{"formula": "CaCu5-type SrPt5", "xc": "SCAN", "near-Fermi-level density of states (DOS, window half-width ≈ 0.2 eV) [states/eV per atom]": 0.481}